Simulation summary

three-coordinate oxygen vacancy neighboring scandium in HfO₂ at a relative chemical potential Δμ(O) of −2.8 eV; hybrid DFT (HSE06); first-electron relaxation energy: 1.18 eV; E_opt of the first trapped electron: 2.92 eV; binding energy: 0.913 eV